InAl5As3P3 in P3m1, uniaxially strained by -1.5% along [11-20] by SevenNet-l3i5 (machine-learned potential) => E(ε) − E(0) 1.458 meV per atom, σ_uniaxial (tensile > 0) -1.360 GPa
Tl3SeO4F in I4/mcm, uniaxially strained by +2.4% along [001] by CHGNet 0.3.0 (machine-learned potential) => E(ε) − E(0) 0.656 meV per atom, σ_uniaxial (tensile > 0) 0.507 GPa
MoO3-II in P21/m, +1.5% shear strain between [100] and [010] by vdW-DF-C09 => E(ε) − E(0) 0.596 meV per atom, σ_shear 1.049 GPa
FeZn2Al6 in P-62m, -0.5% isotropic strain within the (0001) plane by PET-OMat-S (machine-learned potential) => E(ε) − E(0) 0.376 meV per atom, avg. in-plane stress (+ = tension) -0.796 GPa
Al4PAsSb2 in Cm, uniaxially strained by +1.5% along [001] by DFT (PBEsol) => E(ε) − E(0) 1.573 meV per atom, σ_uniaxial (tensile > 0) 1.366 GPa
In2SbAs in P-4m2, uniaxially strained by -0.5% along [110] by DFT (PBEsol) => E(ε) − E(0) 0.062 meV per atom, σ_uniaxial (tensile > 0) -0.155 GPa
La2FeCoO6 in R-3, under uniaxial strain of -2.25% in the [0001] direction, other dimensions fixed by PET-OMat-S+D3(BJ) (machine-learned potential) => E(ε) − E(0) 5.393 meV per atom, σ_uniaxial (tensile > 0) -6.836 GPa
orthorhombic tridymite (SiO2) in C222_1, applied [001]–[100] shear of +3.6% by PET-OMat-S (machine-learned potential) => E(ε) − E(0) 1.453 meV per atom, σ_shear 0.792 GPa